Simulation summary

* Ti16Si31P (space group C2), dilute P solute: r2SCAN meta-GGA dopant heat of solution ΔH_sol -0.51 eV, dissolution energy per dopant atom at saturation 0.52 eV, change in supercell volume induced by a single dopant atom -1.6 Å3, Eb (solute–vacancy) 0.31 eV
* B₁₆OsPt₁₅ (space group Cm), isolated Os solute atom: r2SCAN meta-GGA dopant heat of solution ΔH_sol 0.80 eV, dissolution energy per dopant atom at saturation 1.50 eV, change in supercell volume induced by a single dopant atom -1.0 Å3, Eb (solute–vacancy) -0.05 eV